First-principles data

Fe5Co3PdNi (P4mm)
functional: GGA-PBEsol
remark: doubtful
heat of formation: 0.01 eV/atom

HgAl2SnO6 (R-3)
functional: RPA@r2SCAN
heat of formation: -2.21 eV/atom

ζ′-Au5Sn
functional: HSE
remark: doubtful: it includes the strain energy of another functional's geometry
heat of formation: -0.04 eV/atom
experimental value: formation enthalpy = -34.8 kJ/mol (ζ′, hcp)

V2Pt3S3Se7 (Cm)
functional: HSE06+D3(BJ)
remark: doubtful: it includes the strain energy of another functional's geometry
heat of formation: -0.62 eV/atom